Computed values

With r²SCAN, we obtain for rock salt Al0.75Sc0.25N with B on 4.17% of the cation sites (stress-free, one quasi-random Al34Sc12B2N48 cell) (remark: the same calculation in r2SCAN+rVV10 missed its lab check) an energy relative to the wurtzite phase of 204.6 meV per formula unit. Calculations on Si_As in AlAs (q = -1, n_def = 1 × 10²⁰ cm⁻³, no scattering by free carriers) with HSE06 (partly with r2SCAN force constants) + T-matrix and Boltzmann transport (remark: the same calculation in r2SCAN missed its lab check on dopants that give free carriers; the defect's scattering is probably a little low) yield a lattice thermal conductivity at 300 K (with only the defect's force-constant change) of 83.6 W/(m K). With scalar-relativistic MP2, we obtain for a single gas-phase pair of neutral He and Cr atoms (lowest potential curve found, separated-atom asymptote set to zero) (remark: not checked against measurements) an interaction energy (1.3 Å apart) of 3.601 eV, an interaction energy (1.4 Å apart) of 2.394 eV, an interaction energy (1.5 Å apart) of 1.645 eV, an interaction energy (1.6 Å apart) of 1.177 eV, an interaction energy (1.8 Å apart) of 0.678 eV and an interaction energy (2 Å apart) of 0.439 eV. With scalar-relativistic r2SCAN, we obtain for a single gas-phase pair of neutral Li and Ru atoms (lowest electronic state found, classical scattering, repulsive part of the potential, Li projectile on a stationary Ru target, lab-frame energy) (remark: not checked against measurements) a nuclear stopping cross section (at 107 eV) of 24.3 eV Å², a nuclear stopping cross section (at 321 eV) of 38.8 eV Å², a nuclear stopping cross section (at 1069 eV) of 57.0 eV Å² and a nuclear stopping cross section (at 3206 eV) of 66.5 eV Å².